First-principles data

When MnPtAl [P63/mmc] is calculated with r2SCAN, the G-modulus is 56 GPa and the Young's modulus E is 150 GPa. We ran r2SCAN on hexagonal Ac1 Fe2 H6 [No. 191] and found that its G-modulus is 59 GPa and its Young's modulus E is 147 GPa.